Computed values

[DFT (LDA)] tetragonal (P42/nmc) phase of HfO₂ doped with Sr on 6.25% of cation sites, with 3.12% of the O sites vacant for charge compensation, Hf₃₀Sr₂O₆₂ SQS supercell, one configuration, matched to the polar phase's (111) plane at -2% biaxial strain, own lowest-energy orientation (remark: the same calculation in r2SCAN+rVV10 missed its lab check; the tetragonal cell is distorted, and is tetragonal only on average): energy relative to the polar orthorhombic Pca2_1 film = -40.1 meV per formula unit
[r2SCAN ΔSCF on r2SCAN+rVV10 geometries] clean AlN(101̄0), surface N atom (bonded to 3 Al, and to Hf of the adsorbate; 0.2 Å above the adsorbate-free surface's top heavy atom) beside adsorbed HfCp(NMe2)3 (with a ligand detached from its metal), adsorption density 0.59 nm⁻² (remark: its lab check passed, but had no case like this; partly dissociated, with a bond stretched by over 18%; at best metastable, as a reacted form is lower): XPS chemical shift of N 1s from the substrate component = 0.12 eV, initial-state contribution to the N 1s core-level shift relative to the substrate peak = 0.34 eV, N 1s final-state shift vs. the substrate line = -0.22 eV
[ωB97M-V/SMD//B3LYP-D4] wet-etch step in which acid hydrolysis with H₃O⁺(aq) breaks the Si-O bond of SiF₃-OB(OH)₂ (model cluster for borosilicate glass), with 3 extra explicit water molecules and 1 M etchant, via an associative route (remark: this method missed its lab check; probably too high, as the hydronium must stay beside the bond): gas-phase electronic component of the free-energy barrier at 25 °C = 47.7 kJ mol⁻¹, implicit-solvent correction to the activation free energy at 25 °C = -63.7 kJ mol⁻¹, ZPE correction to the activation free energy at 25 °C = 9.7 kJ mol⁻¹, thermal enthalpy correction to ΔG‡ (excluding ZPE) at 25 °C = -9.1 kJ mol⁻¹, entropy correction (-TΔS) to the Gibbs activation energy at 25 °C = 73.5 kJ mol⁻¹
[DFT (r2SCAN)] S substituting for Mo at the coincidence interface of tetragonal MoSi2(110) with N-terminated WC-type TaN(0001), most stable site, one solute atom per 0.71 nm², matched at 4:9 surface cells, rotated by 0.1°, TaN strained by 2.8% and 2.5% (remark: an idealized interface, with no sites tried inside the TaN): d_min(S-Si) at the S solute = 2.15 Å, d_min(S-Mo) at the S solute = 2.35 Å, d_min(S-N) at the S solute = 2.39 Å, atoms-in-molecules (AIM) charge of the S solute atom = -1.05 e, Voronoi volume V_V of solute S = 14.8 Å3
[PBE0-D3(BJ) on r2SCAN+rVV10 geometries] amorphous ZnSnO3, reaction Zn-O + H2 → Zn-H + H-O of one molecule with one Zn-O bond, at one 2 Å bond picked for a low transition state, with the attacked Zn bonded to 4 O, and the leaving O to 1 Zn and 2 Sn at angles of 102° and 117° to the bond (remark: a learned potential made the glass; reducing the cations instead may be far more favourable): calculated Γ-point band gap of the cell at the transition state = 2.93 eV, calculated E_g(Γ) of the product cell = 2.60 eV
[optB86b-vdW on r2SCAN geometries] rhodium aluminide [Pm3̄m], V_Al⁰, element-rich limits at μ_i = μ_i(pure element) or where a vacancy formation energy reaches zero, other compounds neglected (remark: not checked against measurements): Rh-rich formation energy = 0.00 eV, Al-rich formation energy = 1.73 eV
[LAK on r2SCAN geometries] non-crystalline Ga-Zn oxide of metal composition Ga:Zn = 1:2, O atom (bonded to 2 Ga and 2 Zn; 3.91 Å from the defect) at an O vacancy holding one H (charge -1; as H on metal; the missing O was bonded to 1 Ga and 2 Zn; nearest metals Zn at 1.3 Å, Zn at 2.0 Å, Ga at 2.7 Å, Ga at 3.2 Å and Ga at 3.4 Å) (remark: such values missed their lab check; a learned potential made the glass; metals trap two of the electrons, and in HSE06 such forms are almost never as stable as charge +1): ¹⁷O quadrupolar coupling constant C_Q = -2.52 MHz
[r2SCAN ΔSCF on r2SCAN+rVV10 geometries] (110) surface of tungsten with a 2×1 superstructure of oxygen in threefold hollows at half-monolayer coverage, surface W atom (bonded to O and 10 W, and to Cl of the adsorbate; 1.2 Å below the adsorbate-free surface's top heavy atom; one of 3 alike) beside the adsorbed product of the step HfCl4 → HfCl3* + Cl*, adsorption density 0.88 nm⁻² (remark: its lab check passed, but had no case like this; the product may have lower forms): W 4f7/2 core-level binding energy (CLBE, Fermi-level reference, aligned to one measured peak) = 31.60 eV, XPS chemical shift of W 4f7/2 from the substrate component = 0.21 eV, initial-state contribution to the W 4f7/2 core-level shift relative to the substrate peak = 0.39 eV, W 4f7/2 final-state shift vs. the substrate line = -0.18 eV
[r2SCAN+rVV10] bare Ru(0001), C atom (in C7H9Ru; bonded to 3 H and C) of the adsorbed product of the step Ru(EtCp)2 → Ru(EtCp)* + EtCp*, coverage 0.99 per nm² (remark: the product may have lower forms): d_min(C–H) = 1.09 Å, distance from C to its farthest bonded H neighbor = 1.10 Å, interatomic distance between bonded C atoms = 1.52 Å, vertical position with respect to the top non-H surface atom prior to adsorption = 3.7 Å
[r2SCAN+rVV10] shorted MFM stack of RuAl(110)/o-Hf₀.₅Zr₀.₅O₂(001) (Pca21)/RuAl(110), 8 cation planes thick, ordered alloy, CsCl-type RuAl strained to fit the film, abrupt single-domain model, polarization counted from cubic fluorite, with 1/2 N added for each outermost cation at its top interface (remark: not checked against measurements; such voltages were far off in lab checks, mostly with the wrong sign): built-in potential V_bi (n-type Schottky barrier at the top electrode minus that at the bottom, at D = 0) = -0.08 V
[r2SCAN molecular dynamics] rearranged amorphous InGaZnO₄ with OH, then modified by adding 5.2 HF per nm², recoil ejection of ZnF from the surface, outward-normal kick to the whole ZnF group incl. shared ligands, 3 Zn-O, 1 Zn-F and 1 F-Zn bonds to the surface, Zn 3.80 Å below the highest atom, 1.16 nm² cell, 0 K (remark: not checked against measurements; may be off, as the trajectory didn't conserve energy well; it passes close to another atom; a learned potential made the glass; the threshold for a recoil of one of its atoms alone could be quite different): recoil ejection threshold for Zn leaving as ZnF₂(OH₂) = 10.7 eV
[DD-PBE0] an O vacancy holding one H in amorphous In-Al oxide (In:Al = 2:1) (remark: a learned potential made the glass; not checked against measurements; some of its traps are shallow in r2SCAN, and may ionise in a larger cell; at some sites another trap is over 1 eV lower): SD of the (+1/-1) CTL over sites = 0.39 eV, spread (1σ) of the +1/-1 defect transition level over sites, once any downhill hop has occurred in each charge state = 0.37 eV
[r2SCAN+rVV10] HBr/α-MoO₃(010) adsorption system (5.4 molecules nm⁻², initially clean surface), surface unit cell of 1.29 nm² (remark: a rebuilt layer, which a real surface needn't reach; from a provisional projection; the slab may be too thin): ICOHP before modification, averaged over the intact back bonds between O and lifted surface Mo bound to 1 added Br = -5.81 eV, average ICOHP of the intact Mo–O back bonds after modification for a lifted surface Mo atom bonded to 1 added Br = -7.42 eV
[ωB97M-V/SMD//B3LYP-D4] aqueous Si–Si hydrolysis of the silicon model cluster SiF₃–SiH(SiH₃)₂, associative reaction in pure water with 3 more waters included explicitly (remark: this method missed its lab check): gas-phase electronic component of the free-energy barrier at 25 °C = 89.7 kJ mol⁻¹, implicit-solvent correction to the activation free energy at 25 °C = -60.8 kJ mol⁻¹, ZPE correction to the activation free energy at 25 °C = 2.2 kJ mol⁻¹, thermal enthalpy correction to ΔG‡ (excluding ZPE) at 25 °C = -0.5 kJ mol⁻¹, entropy correction (-TΔS) to the Gibbs activation energy at 25 °C = 45.0 kJ mol⁻¹
[r2SCAN on HSE06 geometries] diamond-cubic Ge [Fd-3m], Y on Ge's site, at the measured lattice, charge 0, spin 1/2, about C3v symmetry, nucleus: Ge with 3 Ge at 2.41 to 2.61 Å and 1 Y at 2.69 Å, 3.51 Å from the atom with the most spin, mean of 3 alike (remark: this charge is never the stable one; probably depends on the cell's size; sensitive to the k-mesh): net unpaired spin inside the atomic Voronoi polyhedron = 0.056 electrons
[DFT (r2SCAN)] the Σ5 (670)/(9-20)[001] asymmetric tilt grain boundary in fcc Rh (remark: not checked against measurements): work of separation of the interface = 3.88 J/m^2